| compound | space group | system | theory | volume [Å³/atom] |
|---|---|---|---|---|
| Sr$_5$P$_8$ | C2/m | - | r2SCAN | 26 |
| EuAlF$_5$ | Immm | - | r2SCAN | 15 |
| Hg$_{12}$Be$_3$OSe$_{15}$ | P1 | spin-paired calculation | r²SCAN+rVV10 | 25 |
| YCoGe | P4/nmm | spin-paired calculation | r2SCAN | 18 |